Task: estimate the HSE06@PBE result for the (001) surface plane of pyrite-type GeO2 (7.1 Å thick film).
Answer: electron affinity 6.20 eV

In the lab, BN (cubic, F-43m) shows an electron affinity of -0.3 eV.
Q: What does vdW-DF-cx give for a sheet of r-BN (R3m) (4 layers) (remark: doubtful)?
A: The electron affinity is 1.70 eV.

Experimentally, the (110) surface of GaSb (F-43m) has an electron affinity of 4.06 eV (single crystal, (110) face, photoelectric threshold minus gap).
Task: estimate the LAK result for the (110) surface plane of GaSb-I (6.5 Å thick film).
Answer: electron affinity 4.53 eV

Q: What does PBE give for the (110) surface plane of ordered Ge0.5Si0.5O2 (I41md, no. 109) (4.3 Å thick film)?
A: The electron affinity is 5.43 eV.